A substitutional C impurity at the N site in AlN (charge -1, atom: N with 4 Al at 1.87 to 1.92 Å, 3.1 Å from the defect) was studied in PBEsol ΔSCF on r2SCAN geometries (remark: such values missed their lab check), where its core-level N 1s binding-energy shift (relative to the perfect crystal) equals -0.60 eV.

Within harmonic transition-state theory on RPBE//rev-vdW-DF2, dissociation of adsorbed WF3 into WF2* and F* on Si-terminated t-WSi2(112) (tetragonal) (remark: further bonds break past the saddle) is found to have a log10 of the forward rate constant in s⁻¹ (200 °C) of 12.8, a log10 of the forward rate constant in s⁻¹ (300 °C) of 12.8, a log10 of the forward rate constant in s⁻¹ (400 °C) of 12.8 and a log10 of the backward rate constant in s⁻¹ (300 °C, per site at unit coverages) of -1.7.